First-principles data

Q: What does r²SCAN give for EuZr6WO16 in I-4m2?
A: The heat of formation is -3.44 eV atom⁻¹.